- Mg4 cluster adsorbed on monolayer MoTe2, lowest-energy geometry found, no chemical reaction with the support: DFT-PBEsol (remark: the same calculation in r2SCAN+rVV10 missed its lab check; the program warned about an electronic state) adatom detachment energy (one atom, final state an isolated adatom) 0.48 eV
- a 6-atom Zn cluster on bare ZrN(100), lowest form found, unreacted with the surface: r²SCAN+rVV10 (remark: this method missed its lab check; a larger cell may hold a lower, longer shape; the program warned about an electronic state; the flat form isn't level) adatom detachment energy (one atom, final state an isolated adatom) 0.42 eV
- a 4-atom Pd cluster on Si(111), with one CH3 on each top Si atom, lowest form found, unreacted with the surface: DFT-PBEsol (remark: the same calculation in r2SCAN+rVV10 missed its lab check; may include a change of the surface itself; an atom lies within the surface; the lowest form lies wholly beneath the top layer; includes a change of depth between the clusters; rests on an intact structure that is metastable against reacting with the surface; the flat form isn't level) adatom detachment energy (one atom, final state an isolated adatom) 6.34 eV